1. B3P2Sb (space group #36), lattice fixed to that of B3P2As: LDA computed smallest direct gap 0.394 eV
2. CuPt-ordered Al0.5Ga0.5As: GGA-PBEsol D_calc 4.486 g/cc, average distance from each atom to its closest neighbor 2.455 Å, lattice parameter along the a axis 4.011 Å, c-axis lattice parameter 19.65 Å, ⟨d⟩ from the Al site to its 4 NNs 2.456 Å
3. perovskite KTaO3: LDA computed E_gap 2.12 eV; vs measured: band gap 3.6 eV (perovskite)
4. Sn3Se4Te2 (space group #12), pressure: 1.5 GPa: PBE+rVV10L (remark: doubtful) D(E) averaged from about 0.2 eV below to about 0.2 eV above E_F 0.136 states/eV per atom
5. luzonite Ga0.75Al0.25As (space group #215), pressure: 2 GPa: r²SCAN static dielectric constant 12.2
6. AlB3N2P2 (space group #156): PBE+D3(BJ) D(E) averaged from about 0.2 eV below to about 0.2 eV above E_F 0.228 states/eV per atom
7. NaLiBi2O6 (space group #146): MACE-MPA-0 (machine-learned potential) ΔE_f -1.33 eV/atom
8. AgSn2 (space group #225), lattice fixed to that of IrSn2: GGA-PBEsol (remark: without LO-TO splitting) top zone-centre optical mode 165 cm^-1
9. CSi7 (space group P-43m): r²SCAN Poisson's ratio from the Hill-averaged bulk and shear moduli 0.206, empirical-model Hv 12.50 GPa, polycrystalline P-wave velocity 9.448 km s⁻¹, shear sound speed (polycrystalline) 5.746 km s⁻¹, Debye temperature Θ_D from the average sound velocity 731.2 K
10. LaTiAl2O6 (space group P4/nbm): GGA-PBEsol ΔE_f -2.95 eV/atom
11. Cd4SeSTe2 (space group #123): r2SCAN+rVV10 ΔE_f -0.49 eV/atom
12. Au4Ag5Sn3 (space group #156), under biaxial strain of +2.4% in the (0001) plane: LDA D(E) averaged from about 0.4 eV below to about 0.4 eV above E_F 0.234 states/eV per atom
13. MnFePtPd (space group #65), under biaxial strain of -2% in the (001) plane: GGA-PBEsol D(E) averaged from about 0.2 eV below to about 0.2 eV above E_F 1.015 states/eV per atom, spin polarization near E_F -29.52 %, max. atomic spin moment m_s 3.391 μB, strain-induced change in total energy 13.57 meV atom⁻¹, average in-plane stress (σ_xx + σ_yy)/2 (tensile > 0) -7.662 GPa
14. SnSSe, sheet: SCAN (remark: doubtful) EA 5.08 eV
15. CdIn2GeO6 (space group #187): GGA-PBE D(E) averaged from about 0.2 eV below to about 0.2 eV above E_F 0.087 states/eV per atom
16. Ca2ZnN2 (space group I4/mmm), -1.2% uniaxial strain along [110]: PET-MAD-S 1.6 (machine-learned potential) strain-induced change in total energy 1.038 meV atom⁻¹, longitudinal stress in uniaxial tension (+) or compression (−) -1.760 GPa
17. ZrTiV4Si12 (space group #3): RPBE D(E) averaged from about 0.4 eV below to about 0.4 eV above E_F 0.365 states/eV per atom
18. InGaPAs (space group R3m): r²SCAN atomic volume 24.3 Å3/atom
19. RuPdNiSi6 (space group I4mm): SevenNet-0 (machine-learned potential) atomic volume 14.9 Å3/atom
20. PdNi (space group #59), ISPIN = 1: revPBE (remark: doubtful: it includes the strain energy of another functional's geometry) E − E(FM start) 110.4 meV per Ni atom
21. Mn3TeO6 (space group #148): GGA-PBE (remark: not the ground state) max. atomic spin moment m_s 4.460 μB
22. lithium formate monohydrate (LiCH3O3), (001) in-plane biaxial strain of -1.5%, no out-of-plane cell relaxation: HSE06@PBE computed smallest direct gap 7.239 eV
23. SF4 (space group #19): r²SCAN computed E_gap 5.06 eV
24. ScInO3 (space group #161), lattice fixed to that of ScBiO3: PW91 electron effective mass m* 0.37 m_0